r²SCAN+rVV10 predicts that glassy Si–C–H (19 at.% Si, 70 at.% C and 11 at.% H, 2.460 g/cc) (remark: a learned potential made the glass) has a harmonic phonon specific heat at 500 K of 1.17 J g⁻¹ K⁻¹ and a harmonic phonon specific heat at 600 K of 1.30 J g⁻¹ K⁻¹.
r²SCAN+rVV10 gives glassy Ge₂₆S₇₄ (remark: a learned potential made the glass) a harmonic phonon specific heat at 100 K of 0.291 J g⁻¹ K⁻¹, a harmonic phonon specific heat at 150 K of 0.385 J g⁻¹ K⁻¹, a harmonic phonon specific heat at 200 K of 0.447 J g⁻¹ K⁻¹, a harmonic phonon specific heat at 250 K of 0.487 J g⁻¹ K⁻¹, a harmonic phonon specific heat at room temperature of 0.512 J g⁻¹ K⁻¹ and a harmonic phonon specific heat at 400 K of 0.541 J g⁻¹ K⁻¹.
r²SCAN+rVV10 gives amorphous Al19.4Hf17.2O63.4 (remark: a learned potential made the glass) a harmonic phonon specific heat at 500 K of 0.468 J g⁻¹ K⁻¹ and a harmonic phonon specific heat at 600 K of 0.488 J g⁻¹ K⁻¹.
r²SCAN+rVV10 gives glassy S₉Sb₁₄Se₆₄Te₁₃ (remark: a learned potential made the glass) a harmonic phonon specific heat at 100 K of 0.213 J g⁻¹ K⁻¹, a harmonic phonon specific heat at 150 K of 0.246 J g⁻¹ K⁻¹, a harmonic phonon specific heat at 200 K of 0.261 J g⁻¹ K⁻¹, a harmonic phonon specific heat at 250 K of 0.269 J g⁻¹ K⁻¹, a harmonic phonon specific heat at room temperature of 0.274 J g⁻¹ K⁻¹ and a harmonic phonon specific heat at 400 K of 0.279 J g⁻¹ K⁻¹.